{"formula": "wurtzite GaN", "case": "defect pair of Li substituting for Ga and H at an interstitial site, net spin moment: 1 μB for charge 0, 0 μB for charge -1", "xc": "r2SCAN", "configuration-coordinate difference ΔQ between the q = 0 and q = -1 equilibrium geometries [amu^½ Å]": 0.68, "maximum ionic displacement between the 0 and -1 charge states [Å]": 0.06}
{"formula": "β-Si3N4", "sg": "P63/m", "case": "Pt at an interstitial site, net spin moment: 0 μB for charge +2, 1 μB for charge +1", "xc": "r2SCAN", "remark": "the spin is unsure", "configuration-coordinate difference ΔQ between the q = +2 and q = +1 equilibrium geometries [amu^½ Å]": 1.55, "maximum ionic displacement between the +2 and +1 charge states [Å]": 0.17}
{"formula": "α-quartz SiO2", "sg": "P3221", "case": "Se on O's site, net spin 2 μB at charge +2 and 1 μB at charge +1, in a metastable form at charge +2", "xc": "HSE06", "configuration-coordinate difference ΔQ between the q = +2 and q = +1 equilibrium geometries [amu^½ Å]": 8.69, "maximum ionic displacement between the +2 and +1 charge states [Å]": 1.14}
{"formula": "interstitial O atom in the vicinity of the a-Al2O3/a-InGa3Zn2O8 interface", "case": "0.9 Å into the amorphous InGa3Zn2O8 from interface 2, bonded to 1 Al + 1 Ga + 1 O at charge +2, bonded to 1 Ga + 1 In + 1 Zn at charge -2", "xc": "HSE06", "remark": "one site in one model; a metastable level; the glass itself may hold the carrier; this method missed its lab check; includes rebonding", "configuration-coordinate difference ΔQ between the +2 and +1 charge states [amu^½ Å]": 7.6}
{"formula": "monoclinic HfO2", "case": "Sn substituting for Hf, net spin moment: 1 μB for charge -1, 0 μB for charge -2", "xc": "HSE06", "remark": "one charge is never the lowest (negative U)", "configuration-coordinate difference ΔQ between the q = -1 and q = -2 equilibrium geometries [amu^½ Å]": 1.99, "maximum ionic displacement between the -1 and -2 charge states [Å]": 0.18}
{"formula": "monoclinic ZrO2", "sg": "P21/c", "case": "Ge substituting for Zr, net spin moment: 0 μB for charge 0, 1 μB for charge -1", "xc": "DD-r2SCAN", "remark": "one charge is never the lowest (negative U)", "configuration-coordinate difference ΔQ between the q = 0 and q = -1 equilibrium geometries [amu^½ Å]": 4.84, "maximum ionic displacement between the 0 and -1 charge states [Å]": 0.55}
{"formula": "ordered Hf0.5Zr0.5O2", "sg": "Pc", "case": "Y substituting for Hf, net spin moment: 1 μB for charge 0, 0 μB for charge -1", "xc": "HSE06", "remark": "the same atoms are lower as another defect", "configuration-coordinate difference ΔQ between the q = 0 and q = -1 equilibrium geometries [amu^½ Å]": 3.09, "maximum ionic displacement between the 0 and -1 charge states [Å]": 0.20}
{"formula": "interstitial H atom in the vicinity of the a-HfO2/a-InGa3Zn2O8 interface", "case": "3.3 Å deep in the amorphous InGa3Zn2O8 measured from interface #2, number of O bonds 1 for charge +1 e and 1 for charge -1 e", "xc": "HSE06", "remark": "one site in one model; one charge is only metastable; the glass itself may hold the carrier; includes a wider rearrangement of the stack; the H stays a proton, with its electrons on the stack's own atoms; not converged with the cell's size; its depth differs with its charge; this method missed its lab check; includes rebonding", "configuration-coordinate difference ΔQ between the +1 and -1 charge states [amu^½ Å]": 25.1}
{"formula": "zinc-blende SiGe", "sg": "F-43m", "case": "Ga on Si's site next to a vacancy of Si, an ordered alloy, net spin 0 μB at charge +1 and 1 μB at charge 0", "xc": "r2SCAN", "remark": "the same atoms are lower as another defect; one charge would lose its carrier to a band", "configuration-coordinate difference ΔQ between the q = +1 and q = 0 equilibrium geometries [amu^½ Å]": 4.63, "maximum ionic displacement between the +1 and 0 charge states [Å]": 0.42}
{"formula": "4H-SiC", "case": "silicon divacancy, Si(h)–Si(h) pair, M = 6 μB (q = -2), M = 5 μB (q = -3), metastable at q = -2", "xc": "DD-r2SCAN", "remark": "the same atoms are lower as another defect; the spin is unsure; the pair isn't bound at some charges", "configuration-coordinate difference ΔQ between the q = -2 and q = -3 equilibrium geometries [amu^½ Å]": 0.82, "maximum ionic displacement between the -2 and -3 charge states [Å]": 0.08}
{"formula": "wurtzite ZnO", "sg": "P63mc", "case": "N substituting for O, net spin moment: 2 μB for charge +1, 1 μB for charge 0", "xc": "HSE06", "remark": "one charge is never the lowest (negative U)", "configuration-coordinate difference ΔQ between the q = +1 and q = 0 equilibrium geometries [amu^½ Å]": 3.28, "maximum ionic displacement between the +1 and 0 charge states [Å]": 0.22}
{"formula": "diamond cubic Si", "sg": "Fd-3m", "case": "Au on Si's site next to interstitial F, net spin 0 μB at charge +2 and 1 μB at charge +1", "xc": "r2SCAN", "remark": "it has rearranged away from the named sites; one charge would lose its carrier to a band", "configuration-coordinate difference ΔQ between the q = +2 and q = +1 equilibrium geometries [amu^½ Å]": 2.09, "maximum ionic displacement between the +2 and +1 charge states [Å]": 0.13}
{"formula": "α-Al2O3", "sg": "R-3c", "case": "Se substituting for O, net spin moment: 1 μB for charge +5, 0 μB for charge +4", "xc": "DD-r2SCAN", "remark": "it has rearranged away from the named sites; an unsure charge correction", "configuration-coordinate difference ΔQ between the q = +5 and q = +4 equilibrium geometries [amu^½ Å]": 2.68, "maximum ionic displacement between the +5 and +4 charge states [Å]": 0.25}
{"formula": "α-Ge", "case": "substitutional Cr dopant, net spin moment: 2 μB for charge 0, 3 μB for charge -1", "xc": "HISS", "remark": "may be a broken-symmetry spin state", "configuration-coordinate difference ΔQ between the q = 0 and q = -1 equilibrium geometries [amu^½ Å]": 3.15, "maximum ionic displacement between the 0 and -1 charge states [Å]": 0.15}
{"formula": "near-interface oxygen vacancy in a-HfO2/a-InGaZn4O7", "case": "layer: amorphous InGaZn4O7, distance from interface 1: 6.7 Å, bonded atoms: 2 Ga + 1 Zn", "xc": "HSE06", "remark": "one site in one model; one charge is only metastable; the glass itself may hold the carrier; not converged with the cell's size; a lower structure may be missing; this method missed its lab check; includes rebonding", "configuration-coordinate difference ΔQ between the +2 and 0 charge states [amu^½ Å]": 16.6}
{"formula": "an O vacancy near the interface of SiO2 on 4H-SiC(11-20)", "case": "4.7 Å into the amorphous SiO2 from interface 2, at a site bonded to 2 Si", "xc": "HSE06", "remark": "one site in one model; not converged with the cell's size; this method missed its lab check; includes rebonding", "configuration-coordinate difference ΔQ between the +2 and 0 charge states [amu^½ Å]": 17.4}